First-principles data

α-cristobalite SiO2(101) with 4.9 single silanols per nm², band of the O-H stretch of hydrogen-bonded OH bonded to Si (the lower in wavenumber of 2 such; one mode per cell) at the reacting site after the step O-H* + Hf(OiPr)4 → O-Hf(OiPr)3* + iPrOH, 1.6 nm² cell | DFT-PBEsol (remark: such values missed their lab check in r2SCAN+rVV10; another conformer than in r2SCAN+rVV10; the product may have lower forms) | harm. freq.: 2933 cm⁻¹